Sr8CaP6 (strontium calcium phosphide) (space group R-3, rhombohedral) / r2SCAN+rVV10 / electron eff. mass (ab plane): 0.49 m₀ / electron effective mass m_e* along the c direction: 0.44 m₀
Ba3CeV2O9 (barium cerium vanadium oxide) (space group C2, monoclinic) / r2SCAN+U / effective electron mass in the b direction: 3.9 m₀
AgPSe3 (space group C2/m, monoclinic) / r2SCAN+rVV10 / electron effective mass at 11° from the normal to the bc plane: 0.47 m₀ / effective electron mass in the b direction: 0.77 m₀ / m_e* at 11° from c: 2.0 m₀
Na3S3SeTa (space group R3m, rhombohedral) / r2SCAN+rVV10 / electron eff. mass (ab plane): 2.8 m₀ / electron effective mass m_e* along the c direction: 2.8 m₀
Sr2V2O4(SeO3)3 (space group P21/c) / r2SCAN / electron effective mass m_e* along the c direction: 9.6 m₀ / effective electron mass in the b direction: 12 m₀
Sr2NbMoO6 (strontium niobium molybdenum oxide) (space group P21/c, monoclinic) / r2SCAN+U / effective electron mass in the b direction: 0.51 m₀ / electron effective mass along the a axis: 0.57 m₀
CaNb2O6 (calcium niobium oxide) (space group Pbcn, orthorhombic) / r2SCAN / electron effective mass m_e* along the c direction: 3.1 m₀ / effective electron mass in the b direction: 25 m₀
SiTe3Ti (space group R-3, rhombohedral) / r2SCAN+rVV10 / electron eff. mass (ab plane): 2.2 m₀ / electron effective mass m_e* along the c direction: 16 m₀
K2Eu2BiSb (space group P4mm) / r2SCAN+rVV10 / electron eff. mass (ab plane): 0.82 m₀ / electron effective mass m_e* along the c direction: 0.97 m₀
CsSn2Cl5 (cesium tin chloride) (space group I4/mcm, tetragonal) / r2SCAN+rVV10 / electron eff. mass (ab plane): 0.38 m₀
Na3AlO3 (sodium aluminum oxide) (space group P21/c, monoclinic) / r2SCAN / conduction-band effective mass at 16° from [10−1]: 0.41 m₀ / conduction-band effective mass at 8° from [101]: 0.44 m₀ / effective electron mass in the b direction: 0.45 m₀
C6H8Na2O11S2 (space group P-1, triclinic) / r2SCAN+rVV10 / conduction-band effective mass at 16° from [110]: 2.9 m₀ / [1−10]-direction electron mass: 6.9 m₀
Na7US6 (space group R3) / r2SCAN / electron eff. mass (ab plane): 6.6 m₀
Sr3Al2NpO9 (strontium aluminum neptunium oxide) (space group P-3m1, trigonal) / r2SCAN / electron eff. mass (ab plane): 20 m₀ / electron effective mass m_e* along the c direction: 50 m₀
Ca2MgWN4 (calcium magnesium tungsten nitride) (space group Pmn21, orthorhombic) / r2SCAN / electron effective mass m_e* along the c direction: 1.4 m₀ / electron effective mass along the a axis: 1.6 m₀ / effective electron mass in the b direction: 2.0 m₀
BaSm2O4 (barium samarium oxide) (space group Pnma, orthorhombic) / r2SCAN / effective electron mass in the b direction: 0.45 m₀ / electron effective mass m_e* along the c direction: 0.83 m₀ / electron effective mass along the a axis: 1.1 m₀
Hf2La2O5S2 (space group I4/mmm, tetragonal) / r2SCAN / electron eff. mass (ab plane): 0.47 m₀
C14H12CdN4OS2 (space group C2/c) / r2SCAN+rVV10 / electron effective mass along the a axis: 1.8 m₀ / effective electron mass in the b direction: 2.3 m₀ / electron effective mass perpendicular to the ab plane: 4.1 m₀
ordered CaHf0.5Zr0.5N2 (space group P2/m, monoclinic) / r2SCAN / conduction-band effective mass at 12° from [10−1]: 0.31 m₀ / effective electron mass in the b direction: 0.33 m₀ / conduction-band effective mass at 10° from [101]: 0.34 m₀
CeMg2TiN4 (cerium magnesium titanium nitride) (space group Pmn21, orthorhombic) / r2SCAN / electron effective mass along the a axis: 5.3 m₀ / effective electron mass in the b direction: 16 m₀ / electron effective mass m_e* along the c direction: 26 m₀
H2Rb4S (space group I41/amd, tetragonal) / r2SCAN+rVV10 / electron eff. mass (ab plane): 1.8 m₀ / electron effective mass m_e* along the c direction: 17 m₀
F3Mn2O (space group Pnma, orthorhombic) / r2SCAN+U / effective electron mass in the b direction: 1.8 m₀
K4NiAs2 (potassium nickel arsenide) (space group R-3m, rhombohedral) / r2SCAN+rVV10 / electron eff. mass (ab plane): 2.5 m₀ / electron effective mass m_e* along the c direction: 2.9 m₀
AgGa5S8 (space group P-42m) / r2SCAN / electron eff. mass (ab plane): 0.25 m₀ / electron effective mass m_e* along the c direction: 0.31 m₀
Rb2AuH3 (rubidium gold hydride) (space group C2/c, monoclinic) / r2SCAN / m_e* at 14° from c: 0.32 m₀ / effective electron mass in the b direction: 0.68 m₀ / electron effective mass at 14° from the normal to the bc plane: 0.73 m₀
Tl2PbZnF6 (thallium lead zinc fluoride) (space group R-3, rhombohedral) / r2SCAN / electron eff. mass (ab plane): 1.5 m₀ / electron effective mass m_e* along the c direction: 0.51 m₀
La2OS2 (space group Cmc21, orthorhombic) / r2SCAN / electron effective mass along the a axis: 0.56 m₀ / electron effective mass m_e* along the c direction: 0.77 m₀ / effective electron mass in the b direction: 0.86 m₀
TlPuCl4 (thallium plutonium chloride) (space group C2/c, monoclinic) / r2SCAN+rVV10 / m_e* at 2° from c: 12 m₀
Tl3V2F7 (thallium vanadium fluoride) (space group I4/mmm, tetragonal) / r2SCAN+U / electron eff. mass (ab plane): 0.49 m₀ / electron effective mass m_e* along the c direction: 4.0 m₀
YCrWO6 (yttrium chromium tungsten oxide) (space group P-31c, trigonal) / r2SCAN+U / electron eff. mass (ab plane): 6.5 m₀ / electron effective mass m_e* along the c direction: 2.5 m₀
Y2Ti2O7 (yttrium titanium oxide) (space group P21, monoclinic) / r2SCAN / electron effective mass along the a axis: 2.0 m₀ / effective electron mass in the b direction: 3.6 m₀
RbLiScF5 (rubidium lithium scandium fluoride) (space group C2/c, monoclinic) / r2SCAN / electron effective mass m_e* along the c direction: 1.7 m₀